Calculated properties

Crystal & Symmetry & System & Method & Remark & Hole mass (harmonic mean over directions) [m_e] \\
\hline
palmierite-type Sr$_{3}$V$_{2}$O$_{8}$ & - & -1.5% biaxial strain in the (0001) plane & LDA & doubtful & 1.971 \\
monoclinic Pb6SSeTe4 & Cm, #8 & - & r²SCAN+rVV10 & doubtful & 0.145 \\